Calculated properties

With r2SCAN, we obtain for Ta5Mn4Ir (P4/mmm, No. 123) (remark: doubtful: two programs disagree under PBEsol) a density of states within about 0.2 eV of the Fermi energy of 0.581 states/eV per atom. Calculations on Mg2Co2Si (P4/mbm, No. 127) (in the unit cell of Mg2Co2Ge) with r2SCAN yield a density of states within about 0.2 eV of the Fermi energy of 0.711 states/eV per atom, a Voigt–Reuss–Hill shear modulus of 58.62 GPa, an E_Hill of 146.2 GPa, an elastic modulus C11 of 178.6 GPa, an elastic modulus C12 of 96.45 GPa and an elastic modulus C13 of 40.97 GPa. With vdW-DF-cx+SOC, we obtain for CrW3C2N2 (P3m1, No. 156) a density of states within about 0.2 eV of the Fermi energy of 0.350 states/eV per atom. Calculations on D022 vanadium trialuminide (biaxially strained by +2% in the (110) plane) with HSEsol yield a density of states within about 0.2 eV of the Fermi energy of 0.125 states/eV per atom. With PBEsol, we obtain for cadmium(II) oxide (CdO) (Fm-3m, No. 225) (+2% (001) biaxial strain, out-of-plane dimension fixed) a density of states within about 0.2 eV of the Fermi energy of 0.228 states/eV per atom, a ⟨vF⟩ of 2.226 10⁵ m/s, a strain energy per atom of 9.618 meV/atom and an avg. in-plane stress (+ = tension) of 5.612 GPa. With PBEsol, we obtain for ScHfCoNi (F-43m) a density of states within about 0.2 eV of the Fermi energy of 0.848 states/eV per atom and a ⟨vF⟩ of 4.121 10⁵ m/s. With r2SCAN, we obtain for MoIrCu2Al2 (Fmm2, No. 42) a density of states within about 0.2 eV of the Fermi energy of 0.539 states/eV per atom. With r2SCAN, we obtain for ThCr2Si2-type BaPd2As2 (I4/mmm, No. 139) a density of states within about 0.2 eV of the Fermi energy of 0.436 states/eV per atom. Calculations on Ge3Sn4 (P-3m1, No. 164) with r2SCAN yield a density of states within about 0.2 eV of the Fermi energy of 0.480 states/eV per atom. Calculations on PdNi3Au3In3 (P3m1, No. 156) with vdW-DF-C09 (remark: doubtful: the average over energy may be far from the value at the Fermi level itself, and can even change the other way) yield a density of states within about 0.2 eV of the Fermi energy of 0.535 states/eV per atom. Calculations on Cr4BC (I422) (+1.6% biaxial strain in the (001) plane) with M11-L yield a density of states within about 0.2 eV of the Fermi energy of 0.754 states/eV per atom. Calculations on a 2D form of NbMoS4 with PBEsol yield a density of states within about 0.2 eV of the Fermi energy of 0.523 states/eV per atom. Calculations on Nb3Ru2Mo2 (R-3m, No. 166) with HSE06 yield a density of states within about 0.2 eV of the Fermi energy of 0.611 states/eV per atom, a Voigt–Reuss–Hill shear modulus of 106.4 GPa, an E_Hill of 279.7 GPa, an elastic modulus C11 of 387.9 GPa, an elastic modulus C12 of 180.9 GPa and an elastic modulus C13 of 185.6 GPa. Calculations on Ti2IrRhCo2Al2 (P-4m2, No. 115) with vdW-DF-cx yield a density of states within about 0.2 eV of the Fermi energy of 0.573 states/eV per atom, a spin polarization P close to the Fermi level of 28.96 % and a max. atomic spin moment ms of 0.793 Bohr magnetons. Calculations on 1T-vanadium disulfide (at p = 1.5 GPa) with rev-vdW-DF2 yield a density of states within about 0.2 eV of the Fermi energy of 0.708 states/eV per atom and a ⟨vF⟩ of 3.281 10⁵ m/s. With PBEsol, we obtain for Ta3Ru (P4/mmm, No. 123) (biaxially strained by +0.75% in the (001) plane) a density of states within about 0.2 eV of the Fermi energy of 0.446 states/eV per atom, a ⟨vF⟩ of 5.425 10⁵ m/s, a strain energy per atom of 2.361 meV/atom and an avg. in-plane stress (+ = tension) of 2.966 GPa.